crystal & symmetry & system & theory & remark & result \\
\hline
InSiTe3 & - & neutral point defect V_Te in a sheet, supercell of 30 atoms & DFT-LDA & doubtful & electron affinity 4.68 eV \\
YScAg4 & P4/mmm & point defect Zr_Y, 1/4 substitution & r2SCAN+SOC & - & density of states within about 0.4 eV of the Fermi level 0.395 states/eV per atom \\